Simulation summary

[DD-RSH-CAM] Ga4BaO7 in C2/c: calculated band gap by DD-RSH-CAM = 6.33 eV
[DD-RSH-CAM] tetragonal bismuth titanate: calculated band gap by DD-RSH-CAM = 3.44 eV; vs experimental value: Bi4Ti3O12 (phase not stated): band gap = 3.1 eV